crystal, symmetry, system, functional, result
NaBaAlF6, F-43m, -, GGA-PBE, density ρ 3.67 g/cm3; energy above the convex hull of competing phases 36 meV/atom; cohesive energy 4.98 eV/atom
KLuO2, R-3m, -, r²SCAN, net spin moment 0.00 μ_B/atom
LiFeSiO₄, "Pc, no. 7", -, GGA-PBE, density ρ 2.92 g/cm3; energy above the convex hull of competing phases 68 meV/atom; cohesive energy 5.45 eV/atom
USiB, "Imma, no. 74", non-spin-polarized, r²SCAN, theoretical band gap 0.00 eV
KIOF₄, "P1, no. 1", -, DD-r2SCANH with spin-orbit coupling, E_g^dir − E_g (DD-r2SCANH) 0.21 eV
Fe₂SiO₄ (iron orthosilicate), "R3m, no. 160", -, r²SCAN, net spin moment 1.14 μ_B/atom
Mg₂CoNi₃, "P6₃/mmc, no. 194", -, GGA-PBE, density ρ 5.94 g/cm3; energy above the convex hull of competing phases 10 meV/atom; cohesive energy 3.88 eV/atom; total DOS at the Fermi energy 0.72 per eV per atom
Zr₂BeC₂, "P6₃/mmc, no. 194", -, r²SCAN, mean atomic volume 11.5 Å³ per atom
KSb(BF₄)F₃, "P3, no. 143", -, GGA-PBE, mean atomic volume 20.7 Å³ per atom
Sc₂CCl₂, "R3̄m, no. 166", -, HSE, theoretical minimum vertical gap between the valence and conduction bands 2.03 eV
Rb3KO2, P21/m, -, r²SCAN, mean atomic volume 23.3 Å³ per atom
Fe₃O₅(OH), "Cmc2₁, no. 36", -, r2SCAN+U, formation energy from the elements -1.24 eV/atom